Q: What does r2SCAN give for Al3Rh2Ru (P4/mmm, #123) (on the lattice of RuCo2Al3)?
A: The density of states within about 0.2 eV of the Fermi level is 0.225 states/eV per atom, the Drude plasma energy (mean over directions) is 5.357 eV, the Drude plasma energy (in the basal plane) is 5.521 eV, the Drude plasma energy (along c) is 5.012 eV, the resistivity times mean free path, ρλ (mean over directions) is 14.41 10⁻¹⁶ Ω m² and the resistivity times mean free path, ρλ (in the basal plane) is 12.97 10⁻¹⁶ Ω m².

Q: What does LDA give for Pt3Al (Pm-3m) (+1.6% biaxial strain in the (110) plane, other dimensions held)?
A: The density of states within about 0.2 eV of the Fermi level is 0.686 states/eV per atom, the mean Fermi velocity is 3.876 10⁵ m/s, the energy relative to the unstrained cell is 14.33 meV/atom and the mean in-plane stress, positive in tension is 9.585 GPa.

Q: What does PBEsol give for SnZr3 (Pm-3m, #221)?
A: The density of states within about 0.2 eV of the Fermi level is 1.259 states/eV per atom, the mean Fermi velocity is 3.124 10⁵ m/s, the Drude plasma energy (mean over directions) is 4.509 eV and the resistivity times mean free path, ρλ (mean over directions) is 9.280 10⁻¹⁶ Ω m².

Q: What does PBEsol give for Al4GaIr5 (P4/mmm, #123)?
A: The density of states within about 0.2 eV of the Fermi level is 0.354 states/eV per atom, the shear modulus (Hill average) is 95.14 GPa, the Young's modulus (Hill average) is 252.8 GPa, the elastic constant C11 is 329.3 GPa, the elastic constant C12 is 211.0 GPa and the elastic constant C13 is 195.1 GPa.

Task: estimate the LDA result for GeSn (R-3m, #166) (+2% biaxial strain in the (0001) plane).
Answer: density of states within about 0.2 eV of the Fermi level 0.192 states/eV per atom and mean Fermi velocity 5.027 10⁵ m/s

Q: What does LDA (VWN) give for AuBaGe (P-6m2, #187)?
A: The density of states within about 0.2 eV of the Fermi level is 0.845 states/eV per atom and the mean Fermi velocity is 3.515 10⁵ m/s.

Q: What does r2SCAN+SOC give for HfN4Nb2Ta (P3m1, #156) (on the lattice of HfNb2VN4)?
A: The density of states within about 0.2 eV of the Fermi level is 0.184 states/eV per atom.

Q: What does HSE06 give for Sc6O (P-31m) (at 1.5 GPa)?
A: The density of states within about 0.2 eV of the Fermi level is 1.059 states/eV per atom.

Task: estimate the HSE06+D3(BJ) result for Ca2CuZn (R3m, #160).
Answer: density of states within about 0.2 eV of the Fermi level 0.499 states/eV per atom and mean Fermi velocity 6.433 10⁵ m/s

Q: What does LDA give for BaMg4Sr (F-43m, #216)?
A: The density of states within about 0.2 eV of the Fermi level is 0.891 states/eV per atom.

Task: estimate the BLYP result for Sr2HfZrP4 (P2/m).
Answer: density of states within about 0.2 eV of the Fermi level 0.123 states/eV per atom

Task: estimate the PBEsol result for Ga2Sc (P6/mmm, #191).
Answer: density of states within about 0.2 eV of the Fermi level 0.401 states/eV per atom, mean Fermi velocity 5.570 10⁵ m/s, Drude plasma energy (mean over directions) 4.761 eV, Drude plasma energy (in the basal plane) 4.183 eV, Drude plasma energy (along c) 5.746 eV and resistivity times mean free path, ρλ (mean over directions) 14.18 10⁻¹⁶ Ω m²

Task: estimate the MS-PBEl result for Sc2Se (P-3m1, #164).
Answer: density of states within about 0.2 eV of the Fermi level 1.218 states/eV per atom and mean Fermi velocity 2.189 10⁵ m/s

Task: estimate the HSE12 result for Zr3Ga5 (Pmmm) (on the lattice of Ti3Ga5).
Answer: density of states within about 0.2 eV of the Fermi level 0.288 states/eV per atom

Task: estimate the LDA result for InPdTi (Cmcm, #63).
Answer: density of states within about 0.2 eV of the Fermi level 1.034 states/eV per atom, spin polarisation near the Fermi level -3.68 % and largest spin moment on one atom 0.166 μB

Task: estimate the HSE06 result for AgAuIn3Sn (Pmm2, #25) (at 4.5 GPa).
Answer: density of states within about 0.2 eV of the Fermi level 0.272 states/eV per atom

Task: estimate the PBEsol result for GeLuTe (P4/nmm, #129).
Answer: density of states within about 0.2 eV of the Fermi level 0.474 states/eV per atom, shear modulus (Hill average) 43.30 GPa, Young's modulus (Hill average) 107.5 GPa, elastic constant C11 126.0 GPa, elastic constant C12 51.96 GPa and elastic constant C13 41.57 GPa

Q: What does PBEsol give for Ca2LaGaN (P4/mmm)?
A: The density of states within about 0.2 eV of the Fermi level is 0.969 states/eV per atom, the shear modulus (Hill average) is 38.67 GPa, the Young's modulus (Hill average) is 95.62 GPa, the elastic constant C11 is 103.8 GPa, the elastic constant C12 is 28.23 GPa and the elastic constant C13 is 39.90 GPa.

Q: What does r2SCAN give for CuNbZn (Cmcm, #63)?
A: The density of states within about 0.2 eV of the Fermi level is 0.660 states/eV per atom.

Q: What does HSE06 give for Al3As2GaN2 (Amm2, #38)?
A: The density of states within about 0.2 eV of the Fermi level is 0.081 states/eV per atom.

Task: estimate the LDA result for LaFe2Ge2 (I4/mmm).
Answer: density of states within about 0.2 eV of the Fermi level 0.776 states/eV per atom

Q: What does PBEsol+SOC give for AuHfNiZn (F-43m, #216)?
A: The density of states within about 0.2 eV of the Fermi level is 0.613 states/eV per atom.

Task: estimate the PBEsol result for AuGaO2 (R-3m, #166) (at 10 GPa).
Answer: density of states within about 0.2 eV of the Fermi level 0.052 states/eV per atom

Q: What does MS-PBEl give for CGe3NbSi3 (R3m, #160)?
A: The density of states within about 0.2 eV of the Fermi level is 0.392 states/eV per atom.

Q: What does r2SCAN give for CuMgSc (I4mm, #107)?
A: The density of states within about 0.2 eV of the Fermi level is 0.617 states/eV per atom, the mean Fermi velocity is 5.441 10⁵ m/s, the Drude plasma energy (mean over directions) is 5.426 eV, the Drude plasma energy (in the basal plane) is 5.408 eV, the Drude plasma energy (along c) is 5.461 eV and the resistivity times mean free path, ρλ (mean over directions) is 10.03 10⁻¹⁶ Ω m².

Task: estimate the LDA+SOC result for MoTa5Ti2 (I4/mmm, #139).
Answer: density of states within about 0.2 eV of the Fermi level 1.497 states/eV per atom

Q: What does LDA give for CoLa2MnSi6 (Amm2, #38) (-1.5% biaxial strain in the (001) plane)?
A: The density of states within about 0.2 eV of the Fermi level is 0.433 states/eV per atom.

Task: estimate the HISS+SOC result for AgAuBaMg2 (I4mm, #107).
Answer: density of states within about 0.2 eV of the Fermi level 0.430 states/eV per atom

Q: What does LDA give for CsCl-type RuV (+1.5% uniaxial strain along [111])?
A: The density of states within about 0.2 eV of the Fermi level is 1.569 states/eV per atom, the mean Fermi velocity is 3.100 10⁵ m/s, the energy relative to the unstrained cell is 2.384 meV/atom and the uniaxial stress, positive in tension is 4.211 GPa.

Q: What does LDA give for GaNSr (P4/nmm, #129)?
A: The density of states within about 0.2 eV of the Fermi level is 0.169 states/eV per atom.

Task: estimate the HSE06 result for Cu4As (I4/m) (+2.4% uniaxial strain along [110], other dimensions held).
Answer: density of states within about 0.2 eV of the Fermi level 0.245 states/eV per atom, energy relative to the unstrained cell 3.515 meV/atom and uniaxial stress, positive in tension 3.442 GPa

Q: What does HSE06 give for Y2PtSi (Amm2)?
A: The density of states within about 0.2 eV of the Fermi level is 0.415 states/eV per atom and the mean Fermi velocity is 4.185 10⁵ m/s.